Relaxed structures from a DFT study of the reaction O-H* + TiCp2Me2 → O-Ti(C5H5)2Me* + CH4 (first ligand exchange) on hydroxylated anatase TiO2(001), with 4.7 terminal OH per nm²

They can include metastable forms and reference structures, such as a clean host or a free molecule. Learned potentials proposed many of the starting structures, and made any amorphous part.

A slab (C11H24O78Ti37), relaxed in r2SCAN+rVV10 with the first 63 atoms held:
150
Lattice="11.3252 0 0 0 11.3252 0 0 0 30" pbc="T T F"
H 8.209 0.358 6
H 1.219 0.565 6.51
H 5.074 3.08 6.616
O 7.602 0.597 6.709
H 11.316 2.146 6.725
O 0.296 0.587 6.818
O 3.492 0.589 6.821
H 3.692 1.567 6.768
H 7.426 2.144 6.76
O 11.254 3.138 6.787
O 4.137 3.077 6.883
O 7.269 3.125 6.881
O 0.017 5.879 7.621
O 3.733 5.895 7.627
O 7.56 5.909 7.598
O 11.28 9.149 7.622
O 3.805 9.166 7.598
O 7.571 9.197 7.658
Ti 11.31 4.165 8.206
Ti 3.755 10.856 8.22
Ti 7.536 10.867 8.233
Ti 3.772 4.221 8.28
Ti 7.527 4.213 8.252
Ti 11.322 10.812 8.269
Ti -0.001 7.499 8.414
Ti 3.772 7.538 8.405
Ti 7.549 7.511 8.417
O 5.666 11.151 8.643
O 1.909 3.917 8.657
O 9.411 4.004 8.693
O 9.453 11.131 8.65
O 5.644 4.198 8.778
O 5.663 7.532 8.775
O 9.434 7.519 8.785
O 1.884 7.566 8.78
O 1.871 10.9 8.752
O 3.765 3.738 10.233
O 7.541 3.722 10.218
O 11.323 3.737 10.187
O 7.551 11.246 10.197
O 11.315 11.25 10.237
O 3.781 11.277 10.204
O 3.774 7.502 10.328
O 7.546 7.479 10.333
O 11.324 7.494 10.337
Ti 1.874 3.714 10.639
Ti 9.431 3.734 10.633
Ti 5.655 11.305 10.639
Ti 9.438 11.298 10.65
Ti 5.659 3.75 10.664
Ti 1.887 7.501 10.727
Ti 5.658 7.518 10.728
Ti 9.437 7.509 10.728
Ti 1.89 11.271 10.658
O 1.876 1.839 11.058
O 5.665 1.846 11.059
O 9.434 1.844 11.06
O 1.883 5.615 11.093
O 5.657 5.631 11.125
O 9.435 5.617 11.103
O 1.894 9.389 11.119
O 5.66 9.404 11.093
O 9.427 9.398 11.096
O 5.628 11.297 12.617
O 9.44 11.287 12.618
O 1.886 3.729 12.673
O 5.658 3.728 12.69
O 9.421 3.725 12.684
O 1.872 7.512 12.662
O 5.684 7.517 12.706
O 9.413 7.506 12.695
O 1.891 11.29 12.656
Ti 1.883 9.414 13.037
Ti 5.651 9.417 13.028
Ti 9.425 9.408 13.028
Ti 5.64 1.84 13.101
Ti 9.431 1.845 13.082
Ti 1.886 1.863 13.096
Ti 1.882 5.617 13.09
Ti 5.69 5.589 13.131
Ti 9.41 5.587 13.135
O 3.766 9.394 13.429
O 11.317 9.402 13.428
O 7.542 9.47 13.417
O 3.754 1.839 13.542
O 7.54 1.829 13.516
O 11.323 1.822 13.504
O 3.792 5.635 13.533
O 11.313 5.594 13.543
O 7.541 5.609 13.597
O 9.443 1.519 15
O 5.653 1.555 15.025
O 1.895 6.085 14.964
O 1.881 9.366 14.991
O 9.425 9.411 14.984
O 5.652 9.485 14.97
O 1.853 1.686 15.077
O 9.444 5.823 15.112
O 5.646 5.722 15.169
Ti 11.319 9.387 15.342
Ti 7.536 9.465 15.334
Ti 3.769 9.41 15.352
Ti 3.767 1.411 15.533
Ti 7.541 1.44 15.476
Ti 11.32 1.385 15.467
Ti 0.018 6.073 15.49
Ti 3.773 6.087 15.469
Ti 7.55 6.061 15.639
O 3.853 7.759 16.136
O 7.477 7.793 16.08
O 11.292 7.76 16.146
O 0.009 11.044 16.112
O 3.726 11.036 16.15
O 7.554 11.077 16.164
O 7.63 2.627 16.781
O 3.828 2.449 16.948
O 11.098 2.508 16.921
H 0.15 4.005 16.928
O 0.357 4.988 16.875
O 3.315 4.956 16.853
H 3.67 3.435 16.983
H 7.655 3.599 16.967
H 2.352 4.959 17.037
O 7.693 5.253 17.217
H 10.242 2.468 17.373
H 9.34 7.579 17.5
H 5.624 3.578 18.17
H 4.956 6.188 18.274
C 9.223 7.344 18.542
H 9.972 3.927 18.945
H 10.886 5.936 18.889
H 8.523 2.881 19.027
C 5.76 4.241 19.01
C 5.411 5.612 19.064
H 7.398 8.493 19.108
Ti 7.795 5.508 19.168
C 10.042 6.48 19.28
C 8.191 7.815 19.388
C 9.026 3.747 19.459
C 6.361 3.899 20.235
C 5.787 6.109 20.322
H 6.738 2.928 20.505
H 9.251 3.533 20.506
C 9.535 6.419 20.601
H 5.651 7.124 20.661
C 8.418 7.27 20.676
C 6.397 5.056 21.046
H 9.934 5.822 21.406
H 7.824 7.452 21.557
H 6.814 5.121 22.04

A slab (C11H24O78Ti37), relaxed in r2SCAN+rVV10 with the first 63 atoms held:
150
Lattice="11.3252 0 0 0 11.3252 0 0 0 30" pbc="T T F"
H 8.209 0.358 6
H 1.219 0.565 6.51
H 5.074 3.08 6.616
O 7.602 0.597 6.709
H 11.316 2.146 6.725
O 0.296 0.587 6.818
O 3.492 0.589 6.821
H 3.692 1.567 6.768
H 7.426 2.144 6.76
O 11.254 3.138 6.788
O 4.137 3.077 6.883
O 7.269 3.125 6.881
O 0.017 5.879 7.621
O 3.733 5.895 7.627
O 7.56 5.909 7.598
O 11.28 9.149 7.622
O 3.805 9.166 7.598
O 7.571 9.197 7.658
Ti 11.31 4.165 8.206
Ti 3.755 10.856 8.22
Ti 7.536 10.867 8.233
Ti 3.772 4.221 8.28
Ti 7.527 4.213 8.252
Ti 11.322 10.812 8.269
Ti -0.001 7.499 8.414
Ti 3.772 7.538 8.405
Ti 7.549 7.511 8.417
O 9.453 11.131 8.65
O 5.666 11.151 8.643
O 1.91 3.917 8.657
O 9.411 4.004 8.693
O 5.644 4.198 8.778
O 5.663 7.532 8.775
O 9.434 7.519 8.785
O 1.884 7.566 8.78
O 1.871 10.9 8.752
O 3.765 3.738 10.233
O 7.541 3.722 10.218
O 11.323 3.737 10.187
O 7.551 11.246 10.197
O 11.315 11.25 10.237
O 3.781 11.277 10.204
O 3.774 7.502 10.328
O 7.546 7.479 10.333
O 11.324 7.494 10.337
Ti 1.874 3.714 10.639
Ti 9.431 3.734 10.633
Ti 5.655 11.305 10.639
Ti 9.438 11.298 10.65
Ti 5.659 3.75 10.664
Ti 1.887 7.501 10.727
Ti 5.658 7.518 10.728
Ti 9.437 7.51 10.728
Ti 1.89 11.271 10.658
O 1.876 1.839 11.058
O 5.665 1.846 11.06
O 9.434 1.844 11.06
O 1.883 5.615 11.093
O 5.657 5.632 11.125
O 9.435 5.617 11.103
O 1.894 9.389 11.119
O 5.66 9.404 11.093
O 9.427 9.398 11.096
O 5.627 11.297 12.616
O 9.443 11.287 12.619
O 1.886 3.73 12.673
O 5.659 3.728 12.69
O 9.422 3.725 12.683
O 1.874 7.512 12.662
O 5.685 7.517 12.706
O 9.413 7.506 12.695
O 1.89 11.289 12.656
Ti 1.884 9.414 13.037
Ti 5.652 9.416 13.028
Ti 9.427 9.408 13.028
Ti 5.637 1.838 13.1
Ti 9.43 1.845 13.083
Ti 1.883 1.862 13.096
Ti 1.884 5.617 13.091
Ti 5.691 5.588 13.131
Ti 9.412 5.588 13.134
O 3.766 9.396 13.43
O 11.317 9.398 13.429
O 7.542 9.472 13.416
O 3.755 1.84 13.541
O 7.541 1.828 13.515
O 11.323 1.823 13.505
O 3.793 5.634 13.534
O 11.315 5.596 13.542
O 7.542 5.61 13.597
O 5.653 1.548 15.022
O 9.444 1.527 15.004
O 1.897 6.085 14.965
O 1.881 9.364 14.992
O 9.426 9.409 14.983
O 5.652 9.485 14.97
O 1.854 1.677 15.075
O 9.445 5.823 15.109
O 5.648 5.719 15.171
Ti 11.318 9.383 15.342
Ti 7.535 9.465 15.333
Ti 3.768 9.409 15.353
Ti 3.767 1.408 15.531
Ti 7.541 1.439 15.475
Ti 11.32 1.383 15.469
Ti 0.019 6.072 15.489
Ti 3.775 6.087 15.471
Ti 7.552 6.06 15.637
O 3.854 7.759 16.137
O 7.478 7.792 16.077
O 0.006 11.042 16.112
O 11.288 7.757 16.15
O 3.726 11.034 16.152
O 7.557 11.077 16.163
O 7.614 2.626 16.779
O 3.826 2.45 16.943
O 11.123 2.499 16.931
H 0.157 3.998 16.924
O 0.357 4.982 16.87
O 3.318 4.96 16.858
H 3.668 3.436 16.98
H 7.658 3.598 16.961
H 2.355 4.962 17.041
O 7.706 5.254 17.217
H 10.294 2.446 17.429
H 9.29 7.631 17.527
H 5.623 3.597 18.122
H 4.964 6.204 18.318
C 9.201 7.363 18.565
H 10.888 5.966 18.828
H 10.01 3.931 18.95
H 8.566 2.873 18.975
C 5.768 4.232 18.982
C 5.425 5.601 19.084
Ti 7.81 5.486 19.166
H 7.375 8.468 19.208
C 10.047 6.487 19.256
C 9.056 3.73 19.439
C 8.182 7.792 19.448
C 6.379 3.846 20.188
H 6.756 2.865 20.42
C 5.811 6.053 20.357
H 9.26 3.489 20.484
C 9.572 6.377 20.585
H 5.68 7.055 20.733
C 8.445 7.207 20.713
C 6.426 4.974 21.038
H 9.999 5.76 21.361
H 7.868 7.351 21.612
H 6.85 5.004 22.03

A slab (C11H24O78Ti37), relaxed in r2SCAN+rVV10 with the first 63 atoms held:
150
Lattice="11.3252 0 0 0 11.3252 0 0 0 30" pbc="T T F"
H 8.209 0.358 6
H 1.219 0.565 6.51
H 5.074 3.08 6.616
O 7.602 0.597 6.709
H 11.316 2.146 6.725
O 0.296 0.587 6.818
O 3.492 0.589 6.821
H 3.692 1.567 6.768
H 7.426 2.144 6.76
O 11.254 3.138 6.787
O 4.137 3.077 6.883
O 7.269 3.125 6.881
O 0.017 5.879 7.621
O 3.733 5.895 7.627
O 7.56 5.909 7.598
O 11.28 9.149 7.622
O 3.805 9.166 7.598
O 7.571 9.197 7.658
Ti 11.31 4.165 8.206
Ti 3.755 10.856 8.22
Ti 7.536 10.867 8.233
Ti 3.772 4.221 8.28
Ti 7.527 4.213 8.252
Ti 11.322 10.812 8.269
Ti -0.001 7.499 8.414
Ti 3.772 7.538 8.405
Ti 7.549 7.511 8.417
O 5.666 11.151 8.643
O 1.909 3.917 8.657
O 9.411 4.004 8.693
O 9.453 11.131 8.65
O 5.644 4.198 8.778
O 5.663 7.532 8.775
O 9.434 7.519 8.785
O 1.884 7.566 8.78
O 1.871 10.9 8.752
O 3.765 3.738 10.233
O 7.541 3.722 10.218
O 11.323 3.737 10.187
O 7.551 11.246 10.197
O 11.315 11.25 10.237
O 3.781 11.277 10.204
O 3.774 7.502 10.328
O 7.546 7.479 10.333
O 11.324 7.494 10.337
Ti 1.874 3.714 10.639
Ti 9.431 3.734 10.633
Ti 5.655 11.305 10.639
Ti 9.438 11.298 10.65
Ti 5.659 3.75 10.664
Ti 1.887 7.501 10.727
Ti 5.658 7.518 10.728
Ti 9.437 7.509 10.728
Ti 1.89 11.271 10.658
O 1.876 1.839 11.058
O 5.665 1.846 11.059
O 9.434 1.844 11.06
O 1.883 5.615 11.093
O 5.657 5.631 11.125
O 9.435 5.617 11.103
O 1.894 9.389 11.119
O 5.66 9.404 11.093
O 9.427 9.398 11.096
O 5.656 11.284 12.596
O 9.456 11.298 12.646
O 1.868 3.723 12.674
O 5.672 3.721 12.696
O 9.429 3.726 12.678
O 1.901 7.512 12.663
O 5.653 7.519 12.699
O 9.419 7.504 12.687
O 1.863 11.296 12.665
Ti 1.885 9.415 13.039
Ti 5.657 9.408 13.03
Ti 9.431 9.416 13.027
Ti 5.66 1.821 13.077
Ti 1.852 1.862 13.126
Ti 9.458 1.867 13.115
Ti 1.888 5.612 13.083
Ti 5.665 5.585 13.119
Ti 9.424 5.598 13.12
O 3.771 9.434 13.437
O 7.543 9.418 13.421
O 11.322 9.359 13.418
O 3.762 1.842 13.524
O 7.564 1.819 13.518
O 3.775 5.612 13.52
O 11.319 5.609 13.532
O 11.315 1.845 13.578
O 7.538 5.629 13.57
O 5.67 1.354 14.944
O 1.896 6.067 14.97
O 1.882 9.364 14.992
O 9.433 9.385 14.971
O 5.659 9.46 14.982
O 1.891 1.715 15.113
O 9.417 1.722 15.129
O 5.623 5.789 15.105
O 9.45 5.814 15.082
Ti 7.545 9.394 15.343
Ti 11.316 9.351 15.331
Ti 3.772 9.427 15.357
Ti 3.792 1.408 15.471
Ti 7.544 1.378 15.467
Ti 0.012 6.039 15.482
Ti 7.544 6.05 15.549
Ti 3.762 6.105 15.47
Ti 11.319 1.433 15.632
O 3.819 7.776 16.129
O 7.529 7.759 16.127
O 0.002 11.028 16.067
O 7.601 11.039 16.128
O 11.292 7.727 16.15
O 3.706 11.059 16.16
O 4.185 2.545 16.805
O 0.338 4.856 16.79
O 7.081 2.505 16.854
H 3.901 3.509 16.873
O 3.365 4.953 16.864
H 6.11 2.521 17.004
H 0.174 3.889 16.954
H 7.404 4.043 17.002
H 2.403 4.887 17.019
O 7.538 5.032 16.981
O 0.014 2.264 17.206
H 9.471 4.183 17.923
H 1.484 10.913 17.987
H 8.902 0.641 18.123
H 2.72 1.935 18.292
H 10.165 10.741 18.323
C 9.668 0.261 18.799
C 1.482 0.188 18.882
C 9.679 3.793 18.904
C 2.124 1.432 19.036
Ti 11.081 1.862 19.13
H 8.02 2.367 19.224
H 0.241 4.841 19.451
C 8.914 2.84 19.593
C 10.788 4.141 19.715
H 9.17 11.242 19.708
C 0.787 11.227 20.078
C 1.815 1.93 20.315
H 0.193 10.349 20.273
H 2.156 2.868 20.724
C 9.541 2.593 20.838
C 10.675 3.424 20.925
C 0.989 0.976 20.966
H 9.209 1.888 21.585
H 0.034 3.475 21.756
H 0.582 1.057 21.961
